Computed values

[r2SCAN meta-GGA] Sc5Pd4Si6 in Immm, orthorhombic: particle elongation (Gibbs–Wulff construction) = 1.06, flatness of the equilibrium crystal shape = 1.079, area fraction of the dominant facet family in the Wulff shape = 29 %, weighted surface energy γ̄ (Wulff shape) = 1.60 J/m2, E_form (5 nm NP) = -0.782 eV/atom, Wulff crystal sphericity = 0.95
[r2SCAN meta-GGA] Ti5Al2C3 MAX phase: particle elongation (Gibbs–Wulff construction) = 1.06, flatness of the equilibrium crystal shape = 1, area fraction of the dominant facet family in the Wulff shape = 40 %, weighted surface energy γ̄ (Wulff shape) = 2.179 J/m2, E_form (5 nm NP) = -0.609 eV/atom, Wulff crystal sphericity = 0.91
[r2SCAN+rVV10] Sc5Se2 in C2/c, monoclinic: particle elongation (Gibbs–Wulff construction) = 1.1, flatness of the equilibrium crystal shape = 1.03, area fraction of the dominant facet family in the Wulff shape = 14 %, weighted surface energy γ̄ (Wulff shape) = 1.213 J/m2, E_form (5 nm NP) = -0.785 eV/atom, Wulff crystal sphericity = 0.96
[r2SCAN+rVV10] GeNb2Te4 in P21/c, monoclinic: particle elongation (Gibbs–Wulff construction) = 1.15, flatness of the equilibrium crystal shape = 4.89, area fraction of the dominant facet family in the Wulff shape = 69 %, weighted surface energy γ̄ (Wulff shape) = 0.39 J/m2, E_form (5 nm NP) = -0.424 eV/atom, Wulff crystal sphericity = 0.62
[r2SCAN+rVV10] CsAsTe2 in P21/c, monoclinic: particle elongation (Gibbs–Wulff construction) = 1.05, flatness of the equilibrium crystal shape = 1.15, area fraction of the dominant facet family in the Wulff shape = 36 %, weighted surface energy γ̄ (Wulff shape) = 0.21 J/m2, E_form (5 nm NP) = -0.494 eV/atom, Wulff crystal sphericity = 0.92
[r2SCAN+rVV10] Na14AuCd in P4/mmm, tetragonal (remark: with most of the surface rearranged): particle elongation (Gibbs–Wulff construction) = 1, flatness of the equilibrium crystal shape = 1.002, weighted surface energy γ̄ (Wulff shape) = 0.29 J/m2, E_form (5 nm NP) = 0.052 eV/atom, Wulff crystal sphericity = 0.96
[r2SCAN+U+rVV10] MnSiO3 (manganese metasilicate) in C2/c, monoclinic: particle elongation (Gibbs–Wulff construction) = 1.22, flatness of the equilibrium crystal shape = 1.22, area fraction of the dominant facet family in the Wulff shape = 52 %, weighted surface energy γ̄ (Wulff shape) = 1.14 J/m2, E_form (5 nm NP) = -2.582 eV/atom, Wulff crystal sphericity = 0.88
[r2SCAN+D4] Sb8Te3 in R-3m, rhombohedral: particle elongation (Gibbs–Wulff construction) = 1, flatness of the equilibrium crystal shape = 2.3, area fraction of the dominant facet family in the Wulff shape = 53 %, weighted surface energy γ̄ (Wulff shape) = 0.30 J/m2, E_form (5 nm NP) = 0.039 eV/atom
[r2SCAN meta-GGA] La4SiO2 in Cmcm, orthorhombic: particle elongation (Gibbs–Wulff construction) = 1.07, flatness of the equilibrium crystal shape = 1.273, area fraction of the dominant facet family in the Wulff shape = 22 %, weighted surface energy γ̄ (Wulff shape) = 0.76 J/m2, E_form (5 nm NP) = -1.815 eV/atom, Wulff crystal sphericity = 0.94
[r2SCAN+rVV10] Sc3S4 in I4/mmm, tetragonal: particle elongation (Gibbs–Wulff construction) = 1.27, flatness of the equilibrium crystal shape = 1, area fraction of the dominant facet family in the Wulff shape = 70 %, weighted surface energy γ̄ (Wulff shape) = 0.75 J/m2, E_form (5 nm NP) = -2.063 eV/atom, Wulff crystal sphericity = 0.82
[r2SCAN meta-GGA] Sm5Tl4 in P63/mcm, hexagonal: particle elongation (Gibbs–Wulff construction) = 1, flatness of the equilibrium crystal shape = 1.03, weighted surface energy γ̄ (Wulff shape) = 0.95 J/m2, E_form (5 nm NP) = -0.269 eV/atom, Wulff crystal sphericity = 0.96
[r2SCAN+rVV10] Ba6Bi3O2 in I4/mmm, tetragonal: particle elongation (Gibbs–Wulff construction) = 1, flatness of the equilibrium crystal shape = 1.543, area fraction of the dominant facet family in the Wulff shape = 40 %, weighted surface energy γ̄ (Wulff shape) = 0.47 J/m2, E_form (5 nm NP) = -1.626 eV/atom, Wulff crystal sphericity = 0.88
[r2SCAN+rVV10] Tl6WO12 in R-3, rhombohedral: particle elongation (Gibbs–Wulff construction) = 1, flatness of the equilibrium crystal shape = 1.34, area fraction of the dominant facet family in the Wulff shape = 23 %, weighted surface energy γ̄ (Wulff shape) = 0.927 J/m2, E_form (5 nm NP) = -1.071 eV/atom, Wulff crystal sphericity = 0.94
[r2SCAN+rVV10] Au7Zn in Fm-3m, cubic: particle elongation (Gibbs–Wulff construction) = 1, flatness of the equilibrium crystal shape = 1, weighted surface energy γ̄ (Wulff shape) = 1.269 J/m2, E_form (5 nm NP) = 0.112 eV/atom, Wulff crystal sphericity = 0.97
[r2SCAN meta-GGA] K2Cu(C2H3O2N3)2·4H2O in P21/c, monoclinic: particle elongation (Gibbs–Wulff construction) = 1.116, flatness of the equilibrium crystal shape = 1.92, area fraction of the dominant facet family in the Wulff shape = 31 %, weighted surface energy γ̄ (Wulff shape) = 0.22 J/m2, E_form (5 nm NP) = -0.800 eV/atom, Wulff crystal sphericity = 0.83
[r2SCAN+rVV10] RbTl2In2 in I4/mmm: particle elongation (Gibbs–Wulff construction) = 1.05, flatness of the equilibrium crystal shape = 1, area fraction of the dominant facet family in the Wulff shape = 29 %, weighted surface energy γ̄ (Wulff shape) = 0.53 J/m2, E_form (5 nm NP) = -0.024 eV/atom, Wulff crystal sphericity = 0.97
[r2SCAN meta-GGA] delta-MoN in P63mc: particle elongation (Gibbs–Wulff construction) = 1.07, flatness of the equilibrium crystal shape = 1, area fraction of the dominant facet family in the Wulff shape = 49 %, weighted surface energy γ̄ (Wulff shape) = 2.38 J/m2, E_form (5 nm NP) = -0.326 eV/atom, Wulff crystal sphericity = 0.96
[r2SCAN+rVV10] Li4Ba3Si8 in C2/m, monoclinic: particle elongation (Gibbs–Wulff construction) = 1.02, flatness of the equilibrium crystal shape = 1.254, area fraction of the dominant facet family in the Wulff shape = 32 %, weighted surface energy γ̄ (Wulff shape) = 0.77 J/m2, E_form (5 nm NP) = -0.262 eV/atom, Wulff crystal sphericity = 0.91
[r2SCAN+rVV10] La5CuBi3 in P63/mcm, hexagonal: particle elongation (Gibbs–Wulff construction) = 1.03, flatness of the equilibrium crystal shape = 1, area fraction of the dominant facet family in the Wulff shape = 41 %, weighted surface energy γ̄ (Wulff shape) = 0.92 J/m2, E_form (5 nm NP) = -0.676 eV/atom, Wulff crystal sphericity = 0.96
[r2SCAN+rVV10] Sc2Sb in P4/nmm, tetragonal: particle elongation (Gibbs–Wulff construction) = 1, flatness of the equilibrium crystal shape = 1.13, weighted surface energy γ̄ (Wulff shape) = 1.17 J/m2, E_form (5 nm NP) = -0.695 eV/atom, Wulff crystal sphericity = 0.91
[r2SCAN+D4] C (carbon) in R-3m, rhombohedral: particle elongation (Gibbs–Wulff construction) = 1, flatness of the equilibrium crystal shape = 28.00, area fraction of the dominant facet family in the Wulff shape = 94 %, weighted surface energy γ̄ (Wulff shape) = 0.41 J/m2, Wulff crystal sphericity = 0.24; vs experiment: C (graphite, P63/mmc): mean surface energy 0.11 J/m² (powder)
[r2SCAN meta-GGA] Sm5Ga2Te2 in Cmce, orthorhombic: particle elongation (Gibbs–Wulff construction) = 1.01, flatness of the equilibrium crystal shape = 1.82, area fraction of the dominant facet family in the Wulff shape = 46 %, weighted surface energy γ̄ (Wulff shape) = 0.72 J/m2, E_form (5 nm NP) = -0.935 eV/atom, Wulff crystal sphericity = 0.85
[r2SCAN meta-GGA] barite-type barium manganate: particle elongation (Gibbs–Wulff construction) = 1.047, flatness of the equilibrium crystal shape = 1.02, area fraction of the dominant facet family in the Wulff shape = 37 %, weighted surface energy γ̄ (Wulff shape) = 0.37 J/m2, E_form (5 nm NP) = -2.162 eV/atom, Wulff crystal sphericity = 0.92
[r2SCAN meta-GGA] Sc8As3Se4 in C2/m, monoclinic: particle elongation (Gibbs–Wulff construction) = 1.04, flatness of the equilibrium crystal shape = 1.03, weighted surface energy γ̄ (Wulff shape) = 0.645 J/m2, E_form (5 nm NP) = -1.483 eV/atom, Wulff crystal sphericity = 0.81